Q: What does r²SCAN give for the Ag(W) defect in orthorhombic tungsten diphosphide (8.33% Ag doping) (remark: doubtful: the average over energy may be far from the value at the Fermi level itself, and can even change the other way)?
A: The DOS within ~0.4 eV of E_F is 0.210 states/eV per atom.

Q: What does GGA-PBEsol give for the Te(S)⁰ defect in ordered MgS₀.₂₅Te₀.₇₅ [No. 25] (32-atom supercell, referenced to the pure elements)?
A: The defect formation enthalpy ΔH_f is 1.1 eV.

Task: estimate the r²SCAN result for the PtAg₈ (001) surface [No. 139] (4.0 Å thick layer).
Answer: average nearest-neighbor distance 2.780 Å, slab thickness between the outermost nuclei 2.171 Å and shortest interatomic distance d_min 2.746 Å

Q: What does r²SCAN give for Ge substituting for Si (3-fold site) in CeCoSi2 [Cmcm] (1 in 16)?
A: The length of lattice vector a is 4.057 Å, the lattice constant b is 16.38 Å, the c lattice constant is 4.016 Å, the average distance from the impurity site to the 3 nearest atoms is 2.414 Å and the relative change in volume per atom is 0.453 %.

Task: estimate the GGA-PBEsol result for the Fe(Cu) defect in NbIr₂Cu [No. 139] (12.5% Fe doping).
Answer: DOS within ~0.4 eV of E_F 0.645 states/eV per atom, spin polarisation in the vicinity of the Fermi level -3.29 %, total spin moment m_s of the cell 2.815 μ_B and highest spin magnetic moment among all atomic sites 2.486 μ_B

Q: What does GGA-PBEsol give for the InSn₂Se₄ (110) surface [No. 122] (7.0 Å thick layer)?
A: The DOS within ~0.2 eV of E_F is 0.269 states/eV per atom.

Q: What does DFT-LDA give for a neutral Mg vacancy (site 5 of 5) in Mg14InBi [P4/mmm] (32-atom cell)?
A: The DOS within ~0.4 eV of E_F is 0.383 states/eV per atom.

Q: What does HSE give for a (100)-oriented surface of BiF₃ (bismuth(III) fluoride) [No. 62] (13.0 Å thick layer)?
A: The average nearest-neighbor distance is 2.158 Å, the slab thickness between the outermost nuclei is 12.32 Å and the shortest interatomic distance d_min is 2.042 Å.

Q: What does HSE give for the Cl(B) defect in Sc₂Rh₄Pt₂B [No. 139] (1 in every 4 substituted)?
A: The substitution energy is 4.8 eV.

Q: What does r²SCAN give for the Sn(Ga) defect in ordered In₀.₇₅Ga₀.₂₅Bi [No. 215] (1 in every 4 substituted)?
A: The DOS within ~0.4 eV of E_F is 0.421 states/eV per atom.

Q: What does GGA-PBEsol give for the (010) surface of AgBi2Se3Cl [P21/m] (8.2 Å film)?
A: The electron affinity χ is 4.3 eV.

Task: estimate the GGA-PBEsol result for Ag substituting for Bi in Nb3Bi [Pm-3n] (1 in 8).
Answer: DOS within ~0.4 eV of E_F 0.971 states/eV per atom

Task: estimate the HSE result for the RhAsS (010) surface [No. 31] (9.4 Å thick layer) (remark: doubtful).
Answer: vacuum work function 4.7 eV

Q: What does HISS+SOC give for SbPS₄ (antimony thiophosphate) [No. 20]?
A: The calculated E_g is 3.0 eV.

Q: What does HSEsol give for the In(Al)⁰ defect (site 3 of 3) in ordered In₀.₄Al₀.₆As [No. 8] (30-atom supercell)?
A: The calculated largest gap near E_F is 1.661 eV and the calculated energy gap between occupied and unoccupied states is 1.661 eV.

Task: estimate the r²SCAN result for LaRhPF [No. 129].
Answer: DOS within ~0.2 eV of E_F 0.369 states/eV per atom